Relaxed structures from a DFT study of Ni on In's site at the In core of the perfect 60° dislocation in InP (F-43m)

They can include metastable forms and reference structures, such as a clean host or a free molecule. Learned potentials proposed many of the starting structures, and made any amorphous part.

The defect in the dipole's cell (In287NiP288, net moment 1 μB), relaxed in r2SCAN:
576
Lattice="19.6787 -20.5315 -0.9592 23.5939 20.5315 0.4259 0 0 16.707" pbc="T T T"
P 25.833 -0.454 -0.305
In 28.186 0.468 -0.304
P 23.954 -3.838 -0.061
In 19.062 -2.973 -0.066
In 26.367 -2.979 -0.051
P 16.719 -3.877 0.04
P 21.722 -7.251 0.124
P 29.086 -7.196 0.134
In 24.128 -6.399 0.091
P 31.559 -3.605 0.078
P 21.499 -17.538 0.214
In 23.962 -16.661 0.205
P 24.131 -14.093 0.225
In 26.579 -13.26 0.23
P 26.64 -10.673 0.192
In 21.782 -9.812 0.2
In 29.075 -9.809 0.217
In 16.914 -6.415 0.208
In 31.512 -6.249 0.187
P 11.415 -0.627 0.238
In 16.795 -16.676 0.278
P 16.944 -14.123 0.341
In 19.342 -13.238 0.265
P 19.382 -10.682 0.262
In 14.626 -9.841 0.399
P 14.556 -7.313 0.41
In 34.137 -2.932 0.4
P 12.247 -10.707 0.536
In 12.06 -3.08 0.456
In 9.827 -6.614 0.644
P 42.086 -0.464 0.593
In 37.394 0.464 0.648
P 34.858 -0.422 0.71
P 7.411 -7.33 0.769
P 9.802 -4.127 0.804
P 37.976 2.969 0.78
In 5.349 -2.935 0.933
In 33.452 4.105 0.89
In 35.858 7.31 0.888
Ni 31.497 0.857 1.035
P 33.434 6.6 0.993
P 6.025 -0.448 1.142
In 1.279 0.463 1.111
P 31.188 3.008 1.083
In 31.018 10.686 1.11
In 8.563 0.383 1.165
P 9.208 2.896 1.194
In 28.677 7.336 1.196
P 28.626 9.862 1.216
In 11.795 3.602 1.278
P 11.773 6.249 1.255
P 26.324 6.416 1.307
In 14.19 7.201 1.32
P 14.209 9.818 1.256
P 21.488 9.81 1.342
In 16.643 10.669 1.324
In 23.886 10.687 1.31
P 23.95 13.245 1.346
P 16.72 13.256 1.326
In 26.344 14.146 1.3
P 16.865 2.953 1.444
In 26.484 3.869 1.356
P 19.12 6.386 1.383
In 21.525 7.247 1.371
In 19.166 14.09 1.367
P 19.383 16.655 1.436
P 26.537 16.696 1.395
In 21.842 17.541 1.441
P 14.928 -0.555 1.469
P 24.136 2.958 1.476
In 19.274 3.82 1.475
In 17.273 0.402 1.632
P 22.197 -0.457 1.73
P 29.748 -0.247 1.733
In 24.568 0.426 1.735
P 20.296 -3.845 2.041
In 22.68 -2.985 2.002
P 27.732 -3.747 2.066
In 15.505 -3.004 2.11
In 30.177 -2.804 2.107
P 25.398 -7.221 2.189
In 20.496 -6.396 2.205
In 27.823 -6.34 2.204
In 20.342 -16.659 2.307
P 20.52 -14.1 2.347
In 22.939 -13.226 2.313
P 22.999 -10.658 2.289
P 30.277 -10.73 2.316
In 25.422 -9.802 2.272
P 18.116 -7.273 2.296
P 32.727 -7.174 2.302
P 17.916 -17.574 2.354
In 15.796 -13.233 2.439
In 18.191 -9.82 2.354
P 15.807 -10.695 2.476
In 13.363 -6.475 2.512
In 35.194 -6.387 2.451
P 13.223 -3.955 2.522
P 35.357 -3.802 2.501
In 11.05 -9.908 2.642
In 37.873 -3.002 2.564
P 11.017 -7.401 2.714
P 38.478 -0.482 2.716
In 40.955 0.433 2.687
In 33.778 0.822 2.671
In 6.284 -6.441 2.875
In 8.771 -3.176 2.921
In 36.919 3.921 2.883
P 6.369 -3.907 3.002
P 34.491 3.225 3.007
P 36.998 6.449 2.967
In 32.25 7.371 3.112
P 2.42 -0.431 3.19
In 4.896 0.46 3.224
P 5.467 2.99 3.25
In 29.992 3.931 3.153
P 29.894 6.468 3.239
P 32.219 9.883 3.181
P 9.519 -0.733 3.286
In 7.983 3.793 3.278
P 8.101 6.378 3.281
In 10.568 7.18 3.331
In 13.005 10.735 3.329
In 27.449 10.721 3.312
In 13.56 0.256 3.433
P 13.14 2.838 3.39
P 27.681 2.999 3.448
P 15.455 6.365 3.425
In 25.123 7.272 3.398
P 17.862 9.808 3.418
P 25.072 9.824 3.391
In 20.283 10.662 3.432
P 27.482 13.259 3.375
In 22.778 14.107 3.443
In 15.559 3.777 3.501
In 22.914 3.838 3.545
P 22.743 6.393 3.463
In 17.878 7.23 3.462
P 20.361 13.229 3.451
P 22.998 16.665 3.518
In 25.421 17.583 3.496
P 20.532 2.966 3.581
In 28.255 0.507 3.7
P 18.558 -0.456 3.763
P 25.891 -0.44 3.816
In 20.934 0.423 3.777
P 23.96 -3.833 4.113
In 19.062 -2.973 4.109
In 26.372 -2.969 4.116
P 16.719 -3.877 4.216
P 21.725 -7.249 4.299
P 29.091 -7.19 4.31
In 24.131 -6.395 4.264
P 31.566 -3.585 4.263
P 21.502 -17.538 4.387
In 16.785 -16.679 4.445
In 23.963 -16.66 4.379
P 24.133 -14.092 4.4
In 26.581 -13.258 4.404
In 19.34 -13.239 4.439
P 19.382 -10.682 4.437
P 26.643 -10.671 4.366
In 21.783 -9.81 4.375
In 29.077 -9.805 4.389
In 16.913 -6.414 4.383
In 31.515 -6.233 4.364
P 11.417 -0.628 4.416
P 16.941 -14.125 4.515
In 14.627 -9.84 4.576
P 14.556 -7.312 4.587
In 12.061 -3.081 4.633
In 34.144 -2.86 4.567
P 12.248 -10.703 4.715
In 9.826 -6.615 4.82
P 42.1 -0.469 4.755
P 34.735 -0.316 4.766
In 37.3 0.461 4.764
P 7.411 -7.331 4.945
P 37.97 2.953 4.949
P 9.802 -4.127 4.98
In 5.349 -2.936 5.11
In 35.858 7.314 5.075
In 33.427 4.091 5.16
P 33.44 6.592 5.191
P 6.022 -0.448 5.318
In 8.561 0.383 5.343
In 1.288 0.462 5.28
P 31.097 3.171 5.298
In 28.682 7.321 5.327
In 31.017 10.685 5.285
P 9.208 2.896 5.371
P 11.774 6.25 5.432
P 14.209 9.819 5.433
P 28.628 9.852 5.377
In 11.796 3.602 5.456
In 26.475 3.865 5.529
P 26.326 6.411 5.479
In 14.191 7.202 5.497
In 21.527 7.246 5.549
P 21.489 9.809 5.52
In 16.644 10.67 5.5
In 23.888 10.686 5.485
P 23.949 13.244 5.524
P 16.722 13.256 5.498
In 19.169 14.09 5.541
In 26.344 14.145 5.477
P 14.929 -0.554 5.646
P 16.867 2.953 5.621
P 24.13 2.955 5.643
P 19.122 6.387 5.56
P 19.383 16.655 5.604
P 26.536 16.695 5.573
In 21.843 17.538 5.612
In 19.276 3.821 5.65
In 17.274 0.402 5.808
P 22.207 -0.457 5.888
P 29.338 -0.431 5.91
In 24.585 0.425 5.857
P 20.296 -3.844 6.216
P 27.69 -3.806 6.244
In 22.68 -2.985 6.175
In 15.506 -3.003 6.286
In 30.131 -2.901 6.299
In 31.387 0.883 6.341
In 25.414 -9.819 6.448
P 25.378 -7.245 6.366
In 20.497 -6.395 6.38
In 27.801 -6.382 6.383
P 17.915 -17.574 6.52
In 20.34 -16.662 6.478
P 20.517 -14.104 6.521
In 22.936 -13.233 6.488
P 22.991 -10.667 6.465
P 30.277 -10.726 6.491
In 18.194 -9.817 6.53
P 18.118 -7.271 6.471
P 32.73 -7.166 6.477
In 15.807 -13.228 6.617
In 35.195 -6.373 6.614
P 35.37 -3.786 6.648
P 15.811 -10.69 6.652
In 13.365 -6.473 6.689
P 13.224 -3.953 6.699
In 37.886 -2.989 6.734
In 11.052 -9.901 6.821
P 38.474 -0.467 6.821
In 40.95 0.434 6.829
P 11.018 -7.395 6.891
In 6.284 -6.443 7.051
In 8.771 -3.176 7.098
In 34.023 0.695 7.054
In 36.948 3.931 7.058
P 37.014 6.456 7.145
P 6.369 -3.908 7.179
P 34.56 3.17 7.201
In 32.256 7.389 7.296
P 2.417 -0.431 7.367
In 4.894 0.461 7.401
P 5.468 2.991 7.425
In 29.909 4.071 7.369
P 29.866 6.573 7.434
P 32.221 9.899 7.361
P 9.519 -0.733 7.463
In 7.983 3.794 7.454
P 8.101 6.38 7.457
In 10.568 7.183 7.506
In 13.005 10.74 7.505
In 27.455 10.709 7.481
P 27.483 13.25 7.549
In 13.561 0.256 7.611
P 13.142 2.839 7.567
P 27.651 3.003 7.638
P 15.457 6.365 7.602
P 22.748 6.389 7.638
In 17.88 7.23 7.639
In 25.128 7.272 7.572
P 17.863 9.809 7.594
P 25.074 9.823 7.566
In 20.284 10.663 7.609
P 20.36 13.231 7.628
In 22.777 14.109 7.62
In 15.562 3.777 7.678
In 22.916 3.833 7.722
P 22.995 16.667 7.695
In 25.419 17.583 7.672
P 20.533 2.964 7.757
P 18.566 -0.455 7.936
In 20.945 0.421 7.945
In 28.069 0.485 7.944
P 25.757 -0.481 8.013
P 23.941 -3.851 8.291
In 19.062 -2.973 8.285
In 26.353 -2.997 8.295
In 24.121 -6.411 8.443
P 16.719 -3.876 8.392
P 31.578 -3.579 8.447
P 26.642 -10.674 8.543
P 21.716 -7.257 8.476
P 29.092 -7.196 8.489
In 31.518 -6.234 8.544
P 21.5 -17.539 8.56
In 16.806 -16.678 8.624
In 23.962 -16.661 8.555
P 24.132 -14.094 8.576
In 26.58 -13.262 8.581
In 19.345 -13.239 8.617
P 19.381 -10.684 8.615
In 21.78 -9.816 8.553
In 29.078 -9.81 8.568
In 16.914 -6.414 8.56
P 11.417 -0.626 8.593
P 16.95 -14.124 8.692
In 14.627 -9.84 8.753
P 14.557 -7.312 8.763
In 12.062 -3.079 8.81
In 34.198 -2.905 8.753
P 12.248 -10.705 8.892
P 42.08 -0.457 8.921
In 9.827 -6.612 8.998
P 35.025 -0.438 9.045
In 37.472 0.436 8.968
P 7.411 -7.326 9.124
P 38.003 2.956 9.125
P 9.803 -4.125 9.158
In 35.859 7.312 9.248
In 5.347 -2.934 9.285
In 33.443 4.077 9.307
P 31.081 3.213 9.446
P 33.443 6.581 9.363
P 6.019 -0.446 9.495
In 8.559 0.383 9.519
In 1.275 0.463 9.453
P 9.207 2.897 9.547
In 28.664 7.351 9.545
In 31.017 10.69 9.466
In 11.795 3.603 9.632
P 11.774 6.251 9.608
P 14.21 9.821 9.608
P 28.622 9.875 9.569
In 26.459 3.872 9.723
P 19.125 6.386 9.736
P 26.318 6.417 9.664
In 14.191 7.203 9.673
In 21.531 7.245 9.725
P 21.491 9.809 9.696
In 16.643 10.677 9.673
In 23.89 10.686 9.663
P 23.949 13.244 9.7
P 16.717 13.266 9.669
In 19.165 14.097 9.716
In 26.346 14.142 9.651
P 26.535 16.694 9.748
P 14.934 -0.552 9.823
P 16.871 2.953 9.798
P 24.119 2.954 9.831
In 19.282 3.819 9.83
P 19.382 16.664 9.78
In 21.842 17.547 9.789
In 17.282 0.402 9.984
P 22.175 -0.466 10.081
P 29.317 -0.426 10.072
In 24.539 0.422 10.076
In 31.423 0.854 10.294
P 20.289 -3.85 10.394
P 27.682 -3.81 10.422
In 22.672 -2.992 10.354
P 25.376 -7.248 10.543
In 15.507 -3.003 10.463
In 30.119 -2.898 10.466
P 22.991 -10.668 10.643
In 25.414 -9.822 10.625
P 18.114 -7.274 10.649
In 20.493 -6.4 10.558
In 27.798 -6.387 10.559
P 17.932 -17.573 10.702
In 20.351 -16.661 10.658
P 20.521 -14.103 10.699
In 22.939 -13.234 10.666
P 30.276 -10.732 10.67
In 18.193 -9.82 10.707
P 32.729 -7.173 10.655
In 15.807 -13.231 10.791
P 15.81 -10.693 10.829
In 35.198 -6.394 10.804
In 13.366 -6.473 10.866
P 13.225 -3.953 10.876
P 35.378 -3.814 10.858
In 37.892 -2.997 10.92
In 11.052 -9.902 10.996
In 40.989 0.432 11.039
P 11.019 -7.396 11.068
P 38.537 -0.487 11.063
In 34.019 0.679 11.139
In 6.283 -6.436 11.228
In 36.947 3.924 11.223
In 8.771 -3.174 11.274
P 37.015 6.449 11.318
P 6.367 -3.902 11.356
P 34.559 3.154 11.359
P 2.406 -0.427 11.542
In 32.259 7.38 11.468
P 32.222 9.891 11.536
P 9.519 -0.731 11.639
In 4.887 0.461 11.576
P 5.463 2.99 11.603
In 7.98 3.792 11.631
In 29.924 4.037 11.572
P 8.099 6.377 11.634
P 29.875 6.549 11.619
P 13.142 2.839 11.743
In 10.567 7.179 11.684
P 25.072 9.824 11.748
In 13.004 10.735 11.682
In 27.448 10.721 11.672
P 27.481 13.26 11.731
In 13.563 0.257 11.786
P 27.653 3.004 11.821
P 15.457 6.365 11.777
P 22.745 6.39 11.82
In 17.88 7.232 11.813
In 25.124 7.272 11.76
P 17.862 9.812 11.767
In 20.283 10.666 11.784
P 20.358 13.236 11.803
In 22.776 14.113 11.795
In 25.418 17.585 11.848
P 20.536 2.965 11.942
In 15.562 3.777 11.854
In 22.92 3.835 11.915
P 22.993 16.673 11.871
P 18.562 -0.455 12.121
In 20.939 0.422 12.142
In 28.107 0.498 12.142
P 25.784 -0.471 12.198
P 23.941 -3.849 12.468
In 19.062 -2.974 12.464
In 26.351 -2.991 12.475
In 24.121 -6.409 12.62
P 16.719 -3.877 12.57
P 31.565 -3.586 12.616
P 21.501 -17.538 12.745
In 23.963 -16.662 12.736
P 26.641 -10.676 12.721
In 21.78 -9.816 12.73
In 29.077 -9.813 12.746
P 21.716 -7.256 12.653
P 29.088 -7.2 12.665
In 16.913 -6.415 12.738
In 31.514 -6.24 12.719
In 16.809 -16.678 12.797
P 24.132 -14.094 12.755
In 26.58 -13.263 12.759
In 19.345 -13.24 12.793
P 19.381 -10.684 12.792
P 11.418 -0.625 12.768
P 16.949 -14.125 12.868
In 14.626 -9.842 12.928
P 14.556 -7.313 12.94
In 34.171 -2.906 12.935
In 12.062 -3.078 12.986
P 12.248 -10.709 13.066
P 42.096 -0.464 13.13
In 37.42 0.441 13.147
In 9.828 -6.612 13.174
P 34.934 -0.413 13.21
P 7.411 -7.324 13.298
P 9.803 -4.125 13.334
P 38.004 2.952 13.293
In 35.857 7.308 13.418
In 5.346 -2.934 13.464
In 33.443 4.056 13.464
P 33.445 6.565 13.533
In 1.286 0.463 13.644
P 31.104 3.15 13.634
In 31.015 10.694 13.636
P 6.016 -0.445 13.67
In 8.557 0.383 13.695
P 9.206 2.896 13.724
In 28.67 7.34 13.723
P 28.625 9.867 13.747
In 11.794 3.601 13.808
P 11.773 6.249 13.785
P 26.324 6.411 13.846
In 14.19 7.2 13.849
P 14.21 9.816 13.784
In 23.886 10.69 13.84
In 26.343 14.147 13.832
In 26.49 3.865 13.926
P 19.121 6.388 13.913
In 21.526 7.248 13.904
P 21.487 9.811 13.872
In 16.645 10.667 13.853
P 23.947 13.249 13.876
P 16.722 13.253 13.855
In 19.168 14.092 13.898
P 26.534 16.698 13.926
P 14.93 -0.553 14
P 16.867 2.953 13.975
P 24.14 2.958 14.018
In 19.276 3.822 14.007
P 19.384 16.658 13.969
In 21.843 17.543 13.971
In 17.274 0.402 14.164
P 22.204 -0.455 14.267
P 29.325 -0.426 14.27
In 24.579 0.428 14.269
In 22.679 -2.985 14.534
P 20.295 -3.844 14.572
P 27.684 -3.809 14.597
In 15.506 -3.003 14.641
In 30.121 -2.895 14.642
P 25.376 -7.247 14.72
In 20.497 -6.395 14.736
In 27.797 -6.384 14.734
In 20.341 -16.662 14.839
In 22.936 -13.234 14.843
P 22.99 -10.668 14.82
P 30.276 -10.731 14.848
In 25.412 -9.821 14.802
P 18.117 -7.27 14.826
P 32.729 -7.177 14.829
In 31.349 0.902 14.813
P 17.914 -17.573 14.886
P 20.517 -14.104 14.878
In 18.195 -9.816 14.884
In 15.81 -13.225 14.966
P 15.812 -10.689 15.006
In 13.366 -6.473 15.042
In 35.196 -6.394 14.98
P 35.369 -3.81 15.033
P 13.224 -3.953 15.053
In 37.882 -2.998 15.102
In 11.055 -9.901 15.17
P 11.019 -7.395 15.244
In 40.956 0.434 15.221
P 38.479 -0.476 15.253
In 34.048 0.707 15.34
In 6.284 -6.441 15.406
In 36.971 3.937 15.388
P 6.368 -3.906 15.532
In 8.771 -3.176 15.451
P 34.586 3.174 15.522
P 37.018 6.459 15.493
In 32.258 7.397 15.624
P 2.417 -0.429 15.728
P 32.222 9.904 15.707
P 9.517 -0.733 15.814
In 4.894 0.461 15.758
P 5.466 2.99 15.782
In 7.982 3.793 15.809
In 29.987 4.036 15.764
P 8.1 6.378 15.813
P 29.885 6.545 15.8
In 27.45 10.717 15.847
P 13.14 2.838 15.92
In 10.567 7.18 15.861
In 25.124 7.277 15.934
P 17.862 9.808 15.949
P 25.071 9.827 15.922
In 13.005 10.732 15.858
P 27.482 13.256 15.906
In 13.559 0.256 15.963
P 27.708 2.984 16.008
In 15.559 3.777 16.031
P 15.455 6.364 15.955
P 22.744 6.392 15.995
In 17.877 7.23 15.992
In 20.282 10.663 15.962
P 20.359 13.231 15.983
In 22.776 14.11 15.974
In 25.418 17.585 16.027
P 20.532 2.966 16.115
In 22.915 3.836 16.087
P 22.995 16.668 16.052
P 18.562 -0.455 16.296
In 20.939 0.424 16.314
